Simulation summary

| Compound | Space group | Case | Functional | Remark | Result |
|---|---|---|---|---|---|
| HfO2 | Pca21 | Ta on Hf's site, charge -1, spin 1, about C1 symmetry, nucleus: O with 3 Hf at 2.14 to 2.20 Å and 1 Ta at 2.17 Å, 2.17 Å from the atom with the most spin | r²SCAN on HSE06 geometries | the electron may be partly the host's own; in a test radical the isotropic part was over 25% off the all-electron value | isotropic part of the ¹⁷O hyperfine tensor -1.59 MHz; uniaxial hyperfine constant b of the oxygen-17 nucleus (A∥ = a + 2b) 1.18 MHz |
| corundum (Al₂O₃) | - | hafnium replacing aluminum neighboring germanium replacing aluminum, charge -1, spin 1/2, about C3 symmetry, nucleus: O with 4 Al at 1.86 to 1.98 Å, 3.02 Å from the atom with the most spin, mean of 3 alike | HSE06 | - | isotropic part of the ¹⁷O hyperfine tensor -21.2 MHz; uniaxial hyperfine constant b of the oxygen-17 nucleus (A∥ = a + 2b) -2.59 MHz; ¹⁷O quadrupole coupling constant 2.27 MHz; EFG asymmetry (Vxx − Vyy)/Vzz 0.41; spin-up minus spin-down electron count in the atom's Voronoi cell 0.031 electrons; integrated s spin density inside the atomic PAW sphere 0.002 electrons |